Calculated properties

At the binary-encounter-Bethe (BEB) theory on Hartree-Fock orbitals with an ωB97M-V threshold level, gaseous PH2Cl (name: chlorophosphine) (remark: not checked against measurements) shows a total cross section for ionization by electron impact at 12 eV of 0.295 Å², a total cross section for ionization by electron impact at 15 eV of 1.14 Å², a total cross section for ionization by electron impact at 20 eV of 3.03 Å², a total cross section for ionization by electron impact at 30 eV of 5.45 Å², a total cross section for ionization by electron impact at 50 eV of 7.21 Å² and a total cross section for ionization by electron impact at 70 eV of 7.40 Å². According to harmonic transition-state theory on rev-vdW-DF2, the reaction CH3CH(CH3)NC(CH3)O* → CH3C(CH3)NC(CH3)O* + H* on Cu(111) (remark: this method missed its lab check on barriers) has a log10 of the forward rate constant in s⁻¹ at 200 °C of 1.2, a log10 of the forward rate constant in s⁻¹ at 300 °C of 3.3, a log10 of the forward rate constant in s⁻¹ at 400 °C of 4.8 and a log10 of the reverse rate constant in s⁻¹ at 300 °C, per site at unit coverages of 10.1. According to r2SCAN+rVV10//rev-vdW-DF2, ScCl (R-3m) (remark: not checked against measurements; open d shells are described poorly without a U; counts from a magnetic state of an element, which rev-vdW-DF2 finds nonmagnetic) has a formation energy from the elements of -1.74 eV per atom. According to r2SCAN-D4//ωB97X-D3(BJ), the gas-phase dissociative ionization e⁻ + GeH3(NEt2) → GeH2(NEt2) + H⁺ + 2 e⁻ (remark: not checked against measurements) has a 0 K thermochemical limit for the reaction of 16.77 eV.